Calculations on In2Ga2NSb3 in R3m with PET-OMAD-S (machine-learned potential) yield a min. optical phonon freq. at Γ (imag. as negative) of -93.02 cm⁻¹.
Calculations on hexagonal NiAg in P-6m2, #187 with MACE-MPA-0 (machine-learned potential) yield a min. optical phonon freq. at Γ (imag. as negative) of 92.08 cm⁻¹.
Calculations on cubic ordered AlSb0.25As0.75 in P-43m, #215 with PBE+D3 yield a min. optical phonon freq. at Γ (imag. as negative) of 83.20 cm⁻¹.
With GGA-PBE, we obtain for rhombohedral Mg2HfGeO6 in R3, #146 a min. optical phonon freq. at Γ (imag. as negative) of 179.2 cm⁻¹, a mean electronic dielectric constant ε_∞ of 3.911, a long-wavelength index of refraction (isotropic average) of 1.978 and a double refraction (n_e − n_o) of 0.037.